| Formula | Theory | Remark | Em(Si_Rh–V_Rh) [eV] |
|---|---|---|---|
| bulk diffusion of Si in Rh | RPBE | the same calculation in r2SCAN missed its lab check | 1.03 |